DFT results

| Compound | Space group | Method | Result |
|---|---|---|---|
| Ca2Zn2Sn | Cmmm | r²SCAN | unscreened intraband plasma energy 5.03 eV; minimum unscreened plasma energy over polarizations 3.08 eV; lowest plasmon frequency 12.09 eV; −ε_1/ε_2 at 633 nm 0.75; α_s (opaque sample) 37 %; light transmittance τ_v of a 10 nm layer 39 % |
| nickel palladium germanide (NiPd3Ge2) | #72 | r²SCAN | unscreened intraband plasma energy 3.15 eV; minimum unscreened plasma energy over polarizations 2.91 eV; lowest plasmon frequency 16.51 eV; −ε_1/ε_2 at 633 nm 0.22; α_s (opaque sample) 42 %; light transmittance τ_v of a 10 nm layer 26 % |
| intermetallic Mg5NiAg4 | #123 | r²SCAN | unscreened intraband plasma energy 7.45 eV; minimum unscreened plasma energy over polarizations 7.00 eV; lowest plasmon frequency 8.92 eV; −ε_1/ε_2 at 633 nm 0.70; α_s (opaque sample) 21 %; light transmittance τ_v of a 10 nm layer 23 % |
| TiIrP | P21/m | r²SCAN | unscreened intraband plasma energy 1.91 eV; minimum unscreened plasma energy over polarizations 1.23 eV; lowest plasmon frequency 22.95 eV; α_s (opaque sample) 46 %; light transmittance τ_v of a 10 nm layer 18 %; hyperbolic spectral bandwidth Δ(ħω) 0.00 eV |
| niobium oxide (Nb6O13) | #12 | r²SCAN | unscreened intraband plasma energy 0.99 eV; minimum unscreened plasma energy over polarizations 0.54 eV; lowest plasmon frequency 12.56 eV; α_s (opaque sample) 76 %; light transmittance τ_v of a 10 nm layer 76 %; hyperbolic spectral bandwidth Δ(ħω) 0.00 eV |
| intermetallic HfZr2Co | #62 | r²SCAN | unscreened intraband plasma energy 2.12 eV; minimum unscreened plasma energy over polarizations 2.04 eV; lowest plasmon frequency 16.53 eV; −ε_1/ε_2 at 633 nm 0.03; α_s (opaque sample) 39 %; light transmittance τ_v of a 10 nm layer 19 % |
| calcium platinum germanide (CaPtGe) | #14 | r²SCAN | unscreened intraband plasma energy 2.70 eV; minimum unscreened plasma energy over polarizations 2.08 eV; lowest plasmon frequency 13.71 eV; −ε_1/ε_2 at 633 nm 0.05; α_s (opaque sample) 47 %; light transmittance τ_v of a 10 nm layer 28 % |
| nickel gallium hydride (Ni6Ga2H) | #225 | r²SCAN | unscreened intraband plasma energy 3.38 eV; lowest plasmon frequency 17.95 eV; −ε_1/ε_2 at 633 nm 0.62; α_s (opaque sample) 32 %; light transmittance τ_v of a 10 nm layer 21 %; absorptive part ε_2 of the interband dielectric function averaged from 800 to 2500 nm 56 |